Calculated properties

## Be$_{12}$W [I4/mmm, #139]
r2SCAN results
ρλ along the worst axis: 30.8 ×10⁻¹⁶ Ω m²

## AlCu$_{2}$Y$_{3}$ [P4/mmm, #123]
r2SCAN results
ρλ along the worst axis: 21.5 ×10⁻¹⁶ Ω m²

## Pd$_{6}$YZn$_{6}$ [Immm, #71]
r2SCAN results
ρλ along the worst axis: 15.2 ×10⁻¹⁶ Ω m²

## Gd$_{2}$PtRu [P4/mmm, #123]
r2SCAN results
ρλ along the worst axis: 37.6 ×10⁻¹⁶ Ω m²
spin polarisation of the current: 27 %

## La2PdPtCu [P21/m]
r2SCAN results
ρλ along the worst axis: 26.7 ×10⁻¹⁶ Ω m²

## Y2Cu5Zn5 [Pmmm]
r2SCAN results
ρλ along the worst axis: 15.3 ×10⁻¹⁶ Ω m²